When the O2 interstitial in amorphous InGaZnO4 with a low mass density of 4.75 g cm⁻³ (at a site beside a void where it rests at charge 0 as a triplet O2 molecule, with O bonded to no metal, and O bonded to Zn at 2.45 Å) is calculated with r2SCAN (remark: a learned potential made the glass; not checked against measurements, and a related check on crystals missed; one site in one model; includes a lasting rearrangement of the glass), the E_c − ε(0/−1) is 0.50 eV.
We ran HSE06 on H_i defect in amorphous In-Ga-Zn oxide, cation ratio In:Ga:Zn = 3:1:1 (mean over sites) (remark: a learned potential made the glass; not checked against measurements; the RPA puts such levels lower in energy) and found that its charge transition level ε(+1/-1) below the CBM with the -1 state restricted to the hydride is -1.15 eV.